Simulation summary

Compound	System	Functional	Remark	Energy of the initial state relative to the neutral dangling bond alone, H2 in the gas and an electron at the conduction edge of In0.5Ga0.5As [eV]	Energy of the transition state relative to the neutral dangling bond alone, H2 in the gas and an electron at the conduction edge of In0.5Ga0.5As [eV]	Energy of the final state relative to the neutral dangling bond alone, H2 in the gas and an electron at the conduction edge of In0.5Ga0.5As [eV]
Ga dangling bond (back-bonds to two As and one O) near Al2O3 on In0.5Ga0.5As(001) with a cation-terminated surface	0.5 Å into the In0.5Ga0.5As from interface 2, the lower cation-terminated (001) face of In0.5Ga0.5As against Al2O3, total charge -1, reaction: Ga-H + H in a bond of the channel → bare Ga + H2	HSE06	one path at one site in one model; the bonds that change differ from those named; not checked against measurements	0.28	1.11	0.42